## Ir3InGa2 (space group P4/mmm, tetragonal), (110)-oriented surface
r²SCAN results
work function Φ: 4.95 eV

## Zr5Ge3C (space group P63/mcm, hexagonal), (11-22)-oriented surface
r²SCAN results
work function Φ: 3.61 eV

## ScRh3Ga2 (space group Cmmm, orthorhombic), (151)-oriented surface
r²SCAN results
work function Φ: 4.38 eV

## D022-TiGa3 (space group I4/mmm, tetragonal), (112)-oriented surface
r²SCAN results
work function Φ: 4.14 eV